First-principles data

[r2SCAN] Ru9Zn7Sb8 (Fm-3m): density of states within about 0.4 eV of the Fermi level = 0.604 states/eV per atom
[r2SCAN+rVV10] LaBiRu2O6 (R3): density of states within about 0.4 eV of the Fermi level = 0.725 states/eV per atom
[HSE06] L12 TiPt3 (Pm-3m), Mo substituting for Pt, 1 in 24 (remark: doubtful): density of states within about 0.4 eV of the Fermi level = 0.309 states/eV per atom
[r2SCAN] LaAl2Si2 (P-3m1), neutral missing Si atom, supercell size: 45 atoms: density of states within about 0.4 eV of the Fermi level = 0.370 states/eV per atom
[AM05] half-Heusler ZrRuSb, substitutional Pb impurity at the Sb site, site fraction 1/8: density of states within about 0.4 eV of the Fermi level = 1.109 states/eV per atom
[r2SCAN+D3(BJ)] ordered PtSSe0.8Te0.2 (P3m1), neutral O at an interstitial site, supercell size: 45 atoms: density of states within about 0.4 eV of the Fermi level = 0.213 states/eV per atom
[optB88-vdW] Co6Ge2Si (P-62m): density of states within about 0.4 eV of the Fermi level = 1.307 states/eV per atom, spin polarisation near the Fermi level = -53.47 %, largest spin moment on one atom = 0.944 μB
[r2SCAN] Hf5Te8 (C2/m): density of states within about 0.4 eV of the Fermi level = 0.451 states/eV per atom
[r2SCAN] CoGaGe (Pnma), substitutional Ir impurity at the Co site, site fraction 1/8: density of states within about 0.4 eV of the Fermi level = 0.506 states/eV per atom
[vdW-DF3-opt2] Nb5Al3 (I4/mcm): density of states within about 0.4 eV of the Fermi level = 0.770 states/eV per atom
[PBEsol] L12 Pt3Ag, substitutional Ir impurity at the Pt site, site fraction 1/24: density of states within about 0.4 eV of the Fermi level = 0.880 states/eV per atom
[LDA] alabandite (manganese monosulfide): density of states within about 0.4 eV of the Fermi level = 0.757 states/eV per atom, spin polarisation near the Fermi level = -30.23 %, largest spin moment on one atom = 3.495 μB; vs lab value: ordered moment 5 μB (α, for Mn, low temperature, neutron diffraction)
[PBEsol] Pd6SnBi2 (Cm), substitutional Ga impurity at the Sn site, site fraction 1/4: density of states within about 0.4 eV of the Fermi level = 0.417 states/eV per atom
[EV93] Ta2Sn (I4/mmm), substitutional Pb impurity at the Ta site, site fraction 1/18: density of states within about 0.4 eV of the Fermi level = 0.525 states/eV per atom
[PBEsol] Rh4Zn3Sb (I4/mmm): density of states within about 0.4 eV of the Fermi level = 0.274 states/eV per atom
[PBEsol] FeCo2NiB4 (Pm), Al substituting for Fe, 1 in 4: density of states within about 0.4 eV of the Fermi level = 0.419 states/eV per atom
[vdW-DF-cx] Ca3PtZn8 (R-3m), substitutional In impurity at the Zn site (6-fold site), site fraction 1/32: density of states within about 0.4 eV of the Fermi level = 0.407 states/eV per atom
[HSE06] RuWO5 (Pmma) (remark: doubtful: the average over energy may be far from the value at the Fermi level itself, and can even change the other way): density of states within about 0.4 eV of the Fermi level = 0.126 states/eV per atom
[HSE06] PdPtGe (P63mc), substitutional Al impurity at the Ge site, site fraction 1/12: density of states within about 0.4 eV of the Fermi level = 0.267 states/eV per atom
[r2SCAN] Pt3AgCu2Al2 (Pmmm), neutral Cu antisite on the Al site, supercell size: 32 atoms: density of states within about 0.4 eV of the Fermi level = 0.234 states/eV per atom
[PBEsol] Hf6In5Sb (Cmmm), substitutional Zn impurity at the In site (site 2 of 3), site fraction 1/15: density of states within about 0.4 eV of the Fermi level = 0.634 states/eV per atom
[r2SCAN] NbVSi (Pnma): density of states within about 0.4 eV of the Fermi level = 0.424 states/eV per atom
[PBEsol] ordered W0.875Mo0.125 (Im-3m), neutral missing W atom (next to 8 W), supercell size: 32 atoms: density of states within about 0.4 eV of the Fermi level = 0.485 states/eV per atom
[PBEsol] ordered Hf2.5Ti1.5Mo3 (Pm): density of states within about 0.4 eV of the Fermi level = 1.322 states/eV per atom, energy of mixing from Ti4Mo3 and Hf4Mo3 in the R-3m structure = 11.00 meV/atom